hexagonal La2O3 (P-3m1), F on O's site, charge 0, spin 1/2, on the O site with 6 La at a mean 2.73 Å, about C3v symmetry, nucleus: La with 7 O at 2.31 to 2.76 Å, 3.97 Å from the atom with the most spin, mean of 3 alike by PBEsol on HSE06 geometries (remark: hardly checked against measurements for such a metal; this charge is never the stable one; the defect's images may have set the spin's place; the orbital term is left out, and may be large; the isotropic part lacks core polarization) -> ¹³⁹La isotropic hyperfine coupling constant 13.2 MHz, ¹³⁹La dipolar hyperfine term A_dip (A∥ = A_iso + 2A_dip) 0.32 MHz
As in place of one Mo atom in the top plane of the Mo(111) surface by rev-vdW-DF2 -> signed vertical distance of As above the clean slab's top atoms 0.14 Å, off-site displacement of As 0.14 Å, shortest d(As–Mo) 2.64 Å, Bader charge on As -0.63 e, largest atomic displacement in the host lattice 0.06 Å
the aqueous cleavage of the Si-O bond of SiF3-OPO(OH)2 (a cluster model of phosphosilicate glass) by water (helped by H3PO4), 3 further explicit waters, etchant at 1 mol/L, associative path by PBE0-D3(BJ)/SMD//B3LYP-D4 (remark: this method missed its lab check) -> overall free-energy barrier ΔG‡ (25 °C, largest climb from the reactants or any earlier minimum) 21.7 kJ/mol, log10 k (Eyring, per bond, k in s⁻¹, 25 °C, 1 M etchant) 9.0
beta-silicon nitride, (Mg_Si + v_N) complex, energetically preferred configuration in each charge state by hybrid DFT (HSE06) (remark: not checked against measurements) -> relaxation volume in charge state -1 with the Fermi level at the valence band maximum 3.2 Å³, relaxation volume (charge state -1, electron reservoir at the CBM) 1.0 Å³, biaxial strain coefficient of the formation energy ((001) plane, tensile strain positive) in charge state -1, Fermi energy at the valence-band maximum 1 meV/%, dE_f/dε for uniaxial stress ∥ [100] (ε > 0 in tension, q = -1, EF = E_VBM, min. over orientations) -60 meV/%, max. dE_f/dε over orientations (uniaxial stress ∥ [100], tensile ε > 0, q = -1, EF = E_VBM) 37 meV/%
amorphous multicomponent oxide with In, Ga and Zn cations in a mole ratio of 10:1:1, H atom (neighbours In at 1.94 Å (which has 5 O), In at 1.96 Å (4 O); nearest O at 2.55 and 2.65 Å) at an O vacancy holding one H (charge +1; as H on metal; the missing O was bonded to 3 In; nearest metals In at 1.9 Å, In at 2.2 Å, In at 2.8 Å, In at 3.3 Å and In at 3.6 Å) by LAK on r2SCAN geometries (remark: such values missed their lab check, which had only other elements; a learned potential made the glass) -> ²H QCC (C_Q) 0.055 MHz, quadrupolar asymmetry parameter ηQ 0.20
gaseous IrO2H, name: hydridodioxoiridium by binary-encounter-Bethe (BEB) theory on Hartree-Fock orbitals with an ωB97M-V threshold (remark: not checked against measurements; Hartree-Fock's electronic state may differ from DFT's) -> total electron ionization (EI) cross-section maximum 7.24 Å², electron kinetic energy at the ionisation cross-section peak (E_peak) 94 eV
InGaZnO4 (P2/m), Mg on Zn's site next to a vacancy of O, with its cations ordered, on the O site with 3 In + 1 Zn neighbours at a mean 2.12 Å, net spin 0 μB at charge +2 and 1 μB at charge +1 by HSE06 + one-dimensional multiphonon theory (remark: one charge is never the lowest (negative U); the pair isn't bound at some charges; from an extrapolated curve; near or past the s-wave limit, so it only shows fast capture; such values missed their lab check badly, and real capture can be far faster) -> direct NMP electron capture cross section, 300 K, charge state +2 5.7e-13 cm², direct NMP electron capture cross section, 150 K, charge state +2 3.4e-13 cm², direct NMP electron capture cross section, 450 K, charge state +2 6.4e-13 cm², electron capture coefficient Cn at 300 K by direct multiphonon capture, initial charge state +2 1.3e-05 cm³/s, apparent activation energy for thermally activated electron capture, from σn(T) near 300 K, capture at charge +2 0.01 eV
individual Ru atom on the (110) surface of Ag by transition-state theory on RPBE with r2SCAN+rVV10's prefactor (remark: the same calculation in r2SCAN+rVV10 missed its lab check on barriers; the adatom is metastable, as it's lower once it enters or rearranges the surface) -> jump rate per path in the next-easiest direction after the easiest at 25 °C 3.3e-12 s⁻¹, jump rate per path in the next-easiest direction after the easiest at 100 °C 2.3e-07 s⁻¹, jump rate per path in the next-easiest direction after the easiest at 250 °C 0.076 s⁻¹, jump rate per path in the next-easiest direction after the easiest at 400 °C 88 s⁻¹
Ir(111), with a quarter layer of O in fcc hollows (2×2), N atom (in N2; bonded to N, and to Ir of the surface) of reacted N2O (split into N2 (on Ir) and O (on Ir)), coverage 0.98 per nm² by r2SCAN ΔSCF on r2SCAN+rVV10 geometries (remark: not checked against measurements; other products may be lower) -> N 1s core-level shift (CLS) in binding energy from N bonded to N in the free N2O molecule, after addition of the adsorbate-free work function -2.21 eV, initial-state term of ΔEB(N 1s) relative to N bonded to N in gaseous N2O (adsorbate-free work function φ added to the surface EB) 1.96 eV, final-state effect on the nitrogen 1s core-level shift from nitrogen bonded to another N atom in an isolated N2O molecule after vacuum-level alignment with the adsorbate-free surface's work function -4.17 eV
Pbca HfO2 doped with V on 12.5% of cation sites, charge-compensated by vacancies on 3.12% of cation sites, zero external stress, random alloy modelled by one Hf27V4O64 SQS by HSE06 on r2SCAN+rVV10 geometries (remark: not checked against measurements) -> calculated bandgap energy (counting any defect levels) 3.0 eV
amorphous In-Ga-Zn oxide (In:Ga:Zn = 4:1:1), In atom (bonded to 5 O; 3.75 Å from the defect) at interstitial H (charge -1; as H on metal; nearest metals In at 1.9 Å, In at 2.0 Å, Ga at 2.8 Å, In at 3.0 Å and In at 3.1 Å) by DFT (r2SCAN) (remark: not checked against measurements; a learned potential made the glass; usually not the lowest form at this charge; without the cell's charged background, about 0.2 eV higher per unit of positive charge; with the core hole its sign may differ) -> initial-state contribution to the In 1s binding energy shift from the average over In atoms in the defect-free film 0.25 eV, initial-state In 1s core-level binding energy shift relative to the same atom in the defect-free structure -0.04 eV
InP (space group F-43m) doped with Cd to 1.2×10²¹ cm⁻³ (6.25% substitution of In), ordered doping with neutral centers, lattice parameters constrained to undoped r2SCAN+rVV10 values, excluding spin-orbit coupling by LAK on r2SCAN geometries (remark: not checked against measurements) -> energy shift of the top of the valence band on doping, with the cores of the host atoms lined up 0.134 eV, valence-band-edge spectral weight after doping 96 %, proportion of the VBM wavefunction residing on Cd 3.7 %, CBM energy of the doped crystal relative to the pristine CBM, after alignment at the host cores 0.111 eV, spectral weight retained by the conduction band edge 98 %, projection of the CBM state onto Cd 1.6 %
Si adatom on bare TiN(100) by r2SCAN+rVV10 (remark: this method missed its lab check on barriers) -> surface migration energy by the hopping mechanism, easiest direction 1.030 eV
Si(111) with one H bonded to every outermost Si atom, etch step Cl(g) → Cl (on the site's own Si), with none of the surface's bonds parted (the first reaction of Cl• near the Si-Si back bond of (*Si)3SiCl), in-plane supercell area: 1.15 nm2 by HSE06-D3(BJ)//r2SCAN+rVV10 (remark: this method missed its lab check on barriers; a barrierless path may exist; another bond may react more easily; its electronic state is in doubt; semilocal DFT tends to lower or remove radicals' barriers; the etchant has already bound at the start; the saddle covers only part of the step; the saddle may be that of another motion) -> reverse activation energy 0.19 eV
M-phase (P21/c) Hf0.5Zr0.5O2 (010) film with 2 layers of metal ions and vacuum on both sides, layered order with Hf and Zr each on every other plane, no surface passivation by r2SCAN+rVV10 (remark: this method missed its lab check; it may have no barrier to the lower form; only metastable) -> interlayer relaxation between cation layers 1 and 2 relative to the bulk (numbered from the surface with the higher vacuum level) -0.8 %
formation of AlBr* and N(CH3)2* from Al(N(CH3)2)Br* on the Al-terminated (110) facet of γ-phase TiAl by harmonic transition-state theory on r2SCAN+rVV10//rev-vdW-DF2 (remark: the same calculation in rev-vdW-DF2 missed its lab check on barriers; the slab's lower magnetic state isn't used) -> log10 of the forward rate coefficient in s⁻¹ at 200 °C 2.7, log10 of the forward rate coefficient in s⁻¹ at 300 °C 4.6, log10 of the forward rate coefficient in s⁻¹ at 400 °C 5.9, log10 of the reverse reaction rate per site in s⁻¹ at unit coverages and 300 °C 8.5
reaction (Cp)* → cyclo[CCHCHCHCH]* + H* on Ru/Si-terminated CsCl-type RuSi(110) by optB88-vdW//rev-vdW-DF2 (remark: the same calculation in rev-vdW-DF2 missed its lab check; the barrier may be too low, as DFT didn't follow the whole path) -> ETS − EIS, with the adsorbed reactant as initial state 1.15 eV
AlN(0001), with NH2 on three in four of the top Al atoms and NH3 on the rest, reaction N-H* + SiMe2(NMe2)2 → N-SiMe2(NMe2)* + HNMe2 (SiMe2(NMe2)2 = bis(dimethylamino)dimethylsilane), 1.00 nm² cell, gas at 10 Pa by transition-state theory on r2SCAN+rVV10 (remark: this method missed its lab check on sticking probabilities; includes a surface proton's move; the polar slab has an unscreened field) -> log10 of the site-normalised net rate (s⁻¹) at 150 °C, parallel reactions not considered -28.5, log10 of the site-normalised net rate (s⁻¹) at 250 °C, parallel reactions not considered -24.0, log10 of the site-normalised net rate (s⁻¹) at 350 °C, parallel reactions not considered -20.9, log10 of the site-normalised net rate (s⁻¹) at 450 °C, parallel reactions not considered -18.6
aqueous half-reaction [AsO3(OH)]²⁻ + 2 H⁺ + 2 e⁻ ⇌ [AsO2(OH)]²⁻ + H2O by LC-ωPBE-D3(BJ)/SMD//B3LYP-D4 with no outer waters (remark: the same calculation in ωB97M-V/SMD missed its lab check; the method's mean absolute error on like measurements is 0.44 V) -> standard reduction potential on the SHE scale -0.03 V
monoclinic zirconia, H_O, 4e site, 3 Zr + 1 O neighbors, mean distance 2.21 Å by DD-RSH-CAM (remark: this method missed its lab check) -> most positive stable charge 1 e, lower limit of the stable charge states -1 e
3C-SiC (F-43m), vacancy of C next to a vacancy of Si, 3C polytype, charge +1, spin 3/2, about C3v symmetry, nucleus: Si with 4 C at 1.88 to 1.89 Å, 4.61 Å from the atom with the most spin, mean of 6 alike by DD-PBE0 on HSE06 geometries (remark: a state with opposed spins is lower; not HSE06's ground state; the isotropic part lacks core polarization) -> isotropic HFCC of ²⁹Si -2.14 MHz, anisotropic ²⁹Si hyperfine constant b (A∥ = a + 2b) -0.46 MHz
C2/m β-Ga2O3 with 2.5% In substitution on the Ga sublattice (9.5×10²⁰ dopants/cm³), r2SCAN cell dimensions of the dopant-free crystal, periodic neutral dopants on 6-coordinate sites with O ligands, spin-orbit effects excluded by HSE06 on r2SCAN geometries (remark: not checked against measurements) -> energy shift of the top of the valence band on doping, with the cores of the host atoms lined up -0.007 eV, valence-band-edge spectral weight after doping 99 %, proportion of the VBM wavefunction residing on In 0.3 %, CBM energy of the doped crystal relative to the pristine CBM, after alignment at the host cores 0.008 eV, spectral weight retained by the conduction band edge 100 %, projection of the CBM state onto In 2.1 %
bare α-Al2O3(0001), surface O atom (bonded to H and 3 Al; 0.1 Å below the adsorbate-free surface's top heavy atom) beside reacted HF (split into F (on Al) and H (on O)), coverage 0.73 per nm² by HSE06 ΔSCF on r2SCAN+rVV10 geometries (remark: its lab check passed, but had no case like this; other products may be lower) -> O 1s binding energy (referenced to the vacuum level of the adsorbate-free surface, calibrated to one measured line) 537.92 eV, O 1s binding energy shift relative to the substrate peak 2.68 eV
TiO2 (rutile), (100) film clamped to the lattice of SnO2, space group Pnn2, the ideal rutile cell's axes by DFT-PBEsol (remark: not checked against measurements; the cell is polar, so this may be a frozen ferroelectric's response; undoped rutile TiO2 comes out much too soft) -> ionic dipole moment per unit volume from formal charges 60.3 μC cm⁻²